crystal, space group, system, method, result
In3Ga2P4Sb, No. 160, "+1.6% biaxial strain parallel to (0001), zero out-of-plane strain", HSE06, calculated E_gap 0.00 eV
Hf5TiSn2, No. 139, -, HSE06, ΔHf -0.24 eV atom⁻¹